* Li-Au-In-Sn compound Li₄Au₂InSn (I-42d): r2SCAN, for the best-conducting or the mean polarisation energy ħω_pl of the lowest plasma resonance (highest-conductivity or mean polarisation) 2.70 eV
* Sc2Si3 (P6/mmm): r2SCAN, for the best-conducting or the mean polarisation (remark: above a zero of ε1 at 1.10 eV that is too damped to count) energy ħω_pl of the lowest plasma resonance (highest-conductivity or mean polarisation) 16.71 eV
* Rb3In3BiSb2 (P4/nmm): r2SCAN+rVV10, for the best-conducting or the mean polarisation (remark: above a zero of ε1 at 1.16 eV that is too damped to count) energy ħω_pl of the lowest plasma resonance (highest-conductivity or mean polarisation) 9.70 eV
* K-Ag-Au compound K₂AgAu₂ (Immm): r2SCAN+rVV10, for the best-conducting or the mean polarisation energy ħω_pl of the lowest plasma resonance (highest-conductivity or mean polarisation) 6.58 eV
* zirconium sulfide (Zr₄S₅) (C2/m): r2SCAN, for the best-conducting or the mean polarisation energy ħω_pl of the lowest plasma resonance (highest-conductivity or mean polarisation) 2.93 eV
* Mg-Cu-Hg-Sn compound MgCu₂HgSn₂ (P-4m2): r2SCAN, for the best-conducting or the mean polarisation energy ħω_pl of the lowest plasma resonance (highest-conductivity or mean polarisation) 12.42 eV
* Ca3Al4 (Immm): r2SCAN, for the best-conducting or the mean polarisation energy ħω_pl of the lowest plasma resonance (highest-conductivity or mean polarisation) 12.45 eV
* calcium lanthanum silver oxide (CaLaAg₂O₄) (P4/mmm), wavelength: 633, thickness: 10: PBEsol, for the best-conducting or the mean polarisation energy ħω_pl of the lowest plasma resonance (highest-conductivity or mean polarisation) 1.80 eV, photon energy at which the interband ε2 reaches 1 for the best-conducting or the mean polarization 2.28 eV
* Ti-W compound TiW₇ (Im-3m): r2SCAN, for the best-conducting or the mean polarisation (remark: above a zero of ε1 at 2.40 eV that is too damped to count) energy ħω_pl of the lowest plasma resonance (highest-conductivity or mean polarisation) 15.96 eV
* scandium magnesium silicide (ScMg₃Si₄) (Pmm2): r2SCAN, for the best-conducting or the mean polarisation (remark: above a zero of ε1 at 1.28 eV that is too damped to count) energy ħω_pl of the lowest plasma resonance (highest-conductivity or mean polarisation) 15.45 eV
* Ta₃SeS₈ (P2₁/m): r2SCAN, for the best-conducting or the mean polarisation energy ħω_pl of the lowest plasma resonance (highest-conductivity or mean polarisation) 0.95 eV
* Mg5Hf9N14 (C2/m): r2SCAN, for the best-conducting or the mean polarisation energy ħω_pl of the lowest plasma resonance (highest-conductivity or mean polarisation) 1.97 eV